Calculated properties

[HISS] a-In-Ga-Zn-O (In:Ga:Zn = 1:1:2) containing an F_i defect, fluoride site in the -1 state, F–cation distances 1.95 Å (Ga), 2.38 Å (In), 2.39 Å (In), EF at the CB edge, vs. ½F2 (remark: a learned potential made the glass; not checked against measurements; one site in one model): formation energy (charge -1) = -3.73 eV
[rev-vdW-DF2] Ta(CH3C(CH2)CH3)(CH3)3Cl adsorbed on the Al-terminated Al3Ta(110) surface (remark: this method missed its lab check): formation energy (against Ta(s), CH4(g), HCl(g) and H2(g)) = 4.03 eV
[rev-vdW-DF2] O-precovered Ru(0001) (9.8 O per nm²) with adsorbed COH, surface cell area 1.02 nm² (remark: this method missed its lab check on clean surfaces): formation energy (against CH4(g), H2O(g) and H2(g)) = 1.29 eV, change in adsorption energy from the clean surface (positive if weaker) = 0.44 eV
[RPBE//rev-vdW-DF2] O-precovered Rh(111) (7.9 O per nm²) with adsorbed OH, surface cell area 1.01 nm² (remark: the same calculation in rev-vdW-DF2 missed its lab check on clean surfaces; the layer rearranges into a higher form than its reference, and a lower one may exist; the search may have missed a lower arrangement of the layer): formation energy (against H2O(g) and H2(g)) = 1.28 eV, change in adsorption energy from the clean surface (positive if weaker) = 0.75 eV
[RPBE//rev-vdW-DF2] Ti(CH3NCH2)(N(CH3)2)2Cp adsorbed on Si-terminated C54-TiSi2(111) (remark: the same calculation in rev-vdW-DF2 missed its lab check): formation energy (against Ti(s), CH4(g), NH3(g) and H2(g)) = 12.75 eV
[rev-vdW-DF2] Ti(NH)Br3 adsorbed on TiN(100) exposing both N and Ti atoms (remark: this method missed its lab check): formation energy (against Ti(s), HBr(g), NH3(g) and H2(g)) = -7.47 eV
[DFT-r2SCAN] Cl on O's site in amorphous InGaZnO4 of low density (5.53 g/cm³), at an O site originally bonded to Ga at 1.86 Å, Zn at 1.94 Å, In at 2.32 Å, In at 2.40 Å, Fermi level at the conduction band minimum, against ½Cl2 and ½O2 (remark: a learned potential made the glass; not checked against measurements; one site in one model; a lower form of another sort isn't counted): formation energy (charge +1) = 1.71 eV
[optB88-vdW//rev-vdW-DF2] CH3CCHC(CH3)O adsorbed on IrAl(110) exposing both Al and Ir atoms (remark: the same calculation in rev-vdW-DF2 missed its lab check): formation energy (against CH4(g), H2O(g) and H2(g)) = 3.97 eV
[RPBE//rev-vdW-DF2] CH3N(C)CHCH(O)N(CH3)CH3/Co(0001) (remark: the same calculation in rev-vdW-DF2 missed its lab check): formation energy (against CH4(g), NH3(g), H2O(g) and H2(g)) = 10.16 eV
[DFT-r2SCAN] an O vacancy near the interface of SiO2 on the polar faces of 4H-SiC, 3.4 Å into the amorphous SiO2 from interface 1, the Si face, (0001), of 4H-SiC against SiO2, at a site bonded to 2 Si, Fermi level at the VBM of 4H-SiC, against O2 molecules (remark: one site in one model; not checked against measurements): formation energy (charge +2) = 5.09 eV, formation energy (charge +1) = 5.80 eV, formation energy (charge 0) = 6.03 eV
[HISS] a-In-Ga-Zn-O (In:Ga:Zn = 1:2:1) containing an O_i defect, at a site where it rests at charge 0 as a peroxide ion, with O bonded to In at 2.11 Å, Zn at 2.11 Å, and O bonded to Ga at 1.85 Å, In at 2.32 Å, Fermi level at the conduction band minimum, against ½O2 (remark: a learned potential made the glass; not checked against measurements, and a related check on crystals missed; a single hole may be bound too weakly; one site in one model): formation energy (charge -1) = -0.33 eV
[DFT-r2SCAN] a-In-Ga-Zn-O (In:Ga:Zn = 5:1:3) containing an O_i defect, at a site where it rests at charge 0 as a peroxide ion, with O bonded to In at 2.17 Å, In at 2.21 Å, and O bonded to Zn at 2.00 Å, Zn at 2.07 Å, Zn at 2.19 Å, Fermi level at the conduction band minimum, against ½O2 (remark: a learned potential made the glass; not checked against measurements, and a related check on crystals missed; one site in one model): formation energy (charge 0) = 0.57 eV, formation energy (charge -2) = -1.00 eV
[RPBE//rev-vdW-DF2] CHCHNH adsorbed on NiAl(110) exposing both Al and Ni atoms (remark: the same calculation in rev-vdW-DF2 missed its lab check): formation energy (against CH4(g), NH3(g) and H2(g)) = 3.32 eV
[HISS] an interstitial N2 molecule in amorphous In-Ga-Zn oxide (In:Ga:Zn = 10:1:1), at a site beside a void where it rests at charge 0 as an N2 molecule, with N bonded to Zn at 2.47 Å, and N bonded to In at 2.63 Å, Fermi level at the conduction band minimum, against N2 gas (remark: a learned potential made the glass; not checked against measurements; without dispersion; one site in one model): formation energy (charge 0) = 1.10 eV
[r2SCAN+rVV10//rev-vdW-DF2] CH2CHC(O)CCHC adsorbed on Mo(110) (remark: the same calculation in rev-vdW-DF2 missed its lab check): formation energy (against CH4(g), H2O(g) and H2(g)) = 5.07 eV
[optB88-vdW//rev-vdW-DF2] SiH2N(C(CH3)(NCH3))(CH3) adsorbed on Ru/Si-terminated CsCl-type RuSi(110) (remark: the same calculation in rev-vdW-DF2 missed its lab check): formation energy (against CH4(g), NH3(g), SiH4(g) and H2(g)) = 1.92 eV
[DFT-HSE06] substitutional Cl on the O site in amorphous In-Zn-O (In:Zn = 1:3), site-averaged, Fermi level at the conduction band minimum (n-type limit), ½Cl2 and ½O2 references (remark: a learned potential made the glass; not checked against measurements; some sites trap no further electrons): formation energy (charge +1) = 1.43 eV
[rev-vdW-DF2] CCHC/Ir(111) (remark: this method missed its lab check): formation energy (against CH4(g) and H2(g)) = 3.79 eV
[optB88-vdW//rev-vdW-DF2] AlCp adsorbed on Al-terminated Al3Ti(110) (remark: the same calculation in rev-vdW-DF2 missed its lab check): formation energy (against AlCp(g)) = -1.86 eV, formation energy (against Al(s), CH4(g) and H2(g)) = 4.73 eV
[DFT-HSE06] missing oxygen atom in amorphous In-Zn oxide with an In-to-Zn atomic ratio of 1:1, mean over 4 sites with 4 In around the O site, Fermi level at the conduction band minimum, against ½O2 (remark: a learned potential made the glass; not checked against measurements): formation energy (charge +2) = 2.47 eV
[PBEsol on r2SCAN geometries] Ni vacancy in amorphous Ni50Zr50, site-averaged (remark: not checked against measurements; a learned potential made the glass; only 2 sites gave a value; sites were chosen for an easy hop of the host's atom): formation energy (against bulk Ni) = 1.52 eV
[HSE06 (relaxed in HSE06)] single F-for-O substitution in amorphous-phase In2O3, relative to half a molecule each of F2 and O2, electron chemical potential at the CBM, O site originally bonded to In at 2.04, 2.05 and 2.10 Å (remark: a learned potential made the glass; not checked against measurements; one site in one model; may include the glass's own relaxation): formation energy (charge +1) = -1.24 eV
[RPBE//rev-vdW-DF2] SiFI2 adsorbed on Si-terminated MnP-type RhSi(011) (axes b < a < c) (remark: the same calculation in rev-vdW-DF2 missed its lab check; some starts fell apart, so it may be short-lived): formation energy (against HF(g), SiH4(g), HI(g) and H2(g)) = -2.96 eV
[optB88-vdW//rev-vdW-DF2] SiH3SiH2 on (010)-oriented ScSi with a mixed Sc/Si terminating layer (crystal axes chosen so that c < a < b) (remark: the same calculation in rev-vdW-DF2 missed its lab check): formation energy (against SiH4(g) and H2(g)) = -1.72 eV
[DD-PBE0] an interstitial O2 molecule in amorphous In-Zn oxide (In:Zn = 5:1), mean over sites beside voids, Fermi level at the conduction band minimum, against O2 gas (remark: a learned potential made the glass; not checked against measurements, and a related check on crystals missed; without dispersion): formation energy (charge 0) = 1.09 eV, formation energy (charge -1) = 0.40 eV, formation energy (charge -2) = 0.24 eV
[HSE06 (relaxed in HSE06)] single F-for-O substitution in amorphous-phase Ga2O3, relative to half a molecule each of F2 and O2, electron chemical potential at the CBM, O site originally bonded to Ga at 1.86, 1.86 and 1.91 Å (remark: a learned potential made the glass; not checked against measurements; one site in one model; includes a lasting rearrangement of the glass): formation energy (charge -1) = 0.09 eV
[DFT-HSE06] one added water molecule (whole or as two hydroxyls) in amorphous In-Ga oxide (In:Ga = 1:2), at a site beside a void where it rests at charge 0 as two hydroxyls, with O bonded to Ga at 1.85 Å, Ga at 1.87 Å, and O bonded to In at 2.18 Å, In at 2.22 Å, Ga at 2.25 Å, Fermi level at the conduction band minimum, against water vapour (remark: a learned potential made the glass; not checked against measurements, and a related check on crystals missed; without dispersion; one site in one model): formation energy (charge 0) = -0.18 eV
[rev-vdW-DF2] SiICH2CHCH2 adsorbed on CoSi(100) exposing both Co and Si atoms (remark: this method missed its lab check): formation energy (against CH4(g), SiH4(g), HI(g) and H2(g)) = -0.42 eV
[optB88-vdW//rev-vdW-DF2] C2 adsorbed on CoAl(110) exposing both Al and Co atoms (remark: the same calculation in rev-vdW-DF2 missed its lab check; the program warned about an electronic state): formation energy (against CH4(g) and H2(g)) = 3.41 eV
[RPBE//rev-vdW-DF2] cyclo[C(CH)CCCHCH] on Si-terminated IrSi(011) (axes b < a < c) (remark: the same calculation in rev-vdW-DF2 missed its lab check): formation energy (against CH4(g) and H2(g)) = 9.03 eV
[optB88-vdW//rev-vdW-DF2] N(CH3)2 adsorbed on Si-terminated tetragonal MoSi2(112) precovered with 2.4 N(CH3)2 per nm², surface cell area 1.24 nm² (remark: the same calculation in rev-vdW-DF2 missed its lab check on clean surfaces): formation energy (against CH4(g), NH3(g) and H2(g)) = 0.68 eV, change in adsorption energy from the clean surface (positive if weaker) = 0.14 eV
[HSE06 (relaxed in HSE06)] a-InGaZnO (In:Ga:Zn = 3:1:2) with one O atom replaced by N, replacing O that was bonded to In at 2.10, 2.18, 2.21 and 2.27 Å, Fermi energy at the conduction band edge, with respect to ½N2 and ½O2 (remark: a learned potential made the glass; not checked against measurements, and a related check on crystals missed; one site in one model; includes a lasting rearrangement of the glass): formation energy (charge +1) = 5.33 eV